| Compound | Method | Remark | Result |
|---|---|---|---|
| P$\bar{3}$m1 La$_2$O$_2$Se(0001) on top of R$\bar{3}$m KLaO$_2$(0001) | r2SCAN+rVV10 | - | work of separation 0.257 J/m²; shortest distance across 2.79 Å; interface dipole 0.474 eV |
| I41/a HfGeO4(112) on I41/amd LuVO4(100) | r2SCAN+rVV10 | - | work of separation 1.75 J/m²; shortest distance across 1.80 Å; interface dipole 0.824 eV |
| Fm$\bar{3}$m Ir(100) on top of Pnma SrRuO$_3$(010) | r2SCAN+rVV10 | - | work of separation 3.37 J/m²; shortest distance across 1.97 Å; contact potential 0.942 eV |
| Im$\bar{3}$m V(100) on top of Fm$\bar{3}$m YSe(100) | r2SCAN+rVV10 | - | work of separation 1.95 J/m²; shortest distance across 2.75 Å; contact potential 1.56 eV |
| Cmc2$_1$ Ge$_2$ON$_2$(010) deposited on Fm$\bar{3}$m PbSe(100) | r2SCAN+rVV10 with HSE06 band edges | - | valence offset (film less substrate) -2.05 eV; conduction offset (film less substrate) 2.10 eV |
| P$\bar{1}$ HfZrO$_4$(110) [baddeleyite (110)] deposited on P$\bar{1}$ CaGe$_2$O$_5$(10$\bar{1}$) | r2SCAN+rVV10 with HSE06 band edges | - | valence offset (film less substrate) -0.548 eV; conduction offset (film less substrate) 0.150 eV |
| P-3m1 Cs2PtC2(11-20) on C2/c Y2SiO5(11-1) | r2SCAN+rVV10 with HSE06 band edges | - | valence offset (film less substrate) 3.45 eV; conduction offset (film less substrate) -1.60 eV |
| I4/mcm Fe$_2$B(101) on top of P$\bar{3}$m1 Sc$_2$C(01$\bar{1}$1) | r2SCAN+rVV10 | - | work of separation 3.40 J/m²; shortest distance across 1.69 Å; contact potential 1.07 eV |
| AuIn$_2$(111)–ML WS$_2$ interface | r2SCAN+rVV10 | - | unrelaxed work of separation 0.409 J/m²; spacing 2.86 Å; work function of the contact 4.21 eV; change of vacuum level on adding the sheet 0.193 eV |
| Pnma CaTiO3(001) on F-43m AlP(110) | r2SCAN+rVV10 | - | work of separation 1.72 J/m²; shortest distance across 1.82 Å; interface dipole -2.28 eV |
| InAlP$_2$(110)–Dy interface | r2SCAN with HSE06 band edges | this method failed a lab check: a barrier's change between two contacts on one III–V crystal; this method failed a lab check: a barrier's change between two nitrides or other such compounds on Si or Ge; 4f levels left out | electron barrier 0.650 eV; hole barrier 1.58 eV |
| P4/nmm AgLaOS(001) deposited on I$\bar{4}$ ZnGa$_2$Te$_4$(001), lattice match 2 | r2SCAN+rVV10 with HSE06 band edges | - | valence offset (film less substrate) -0.604 eV; conduction offset (film less substrate) 0.250 eV |